Simulation summary

With PET-OMat-S (machine-learned potential), we obtain for CuMo₂Nb₃ (P4/mmm) a bulk modulus of 189 GPa.
With LDA, we obtain for GeSi₇ (R-3m) (+0.8% equibiaxial strain in (0001)) a volume of 21.8 Å3/atom.